Formula; Space group; Theory; Density of states within about 0.2 eV of the Fermi level [states/eV per atom]
TaNbC2; P-3m1; GGA-PBEsol; 0.207
YRe2SiC; Cmcm, No. 63; AM05; 0.447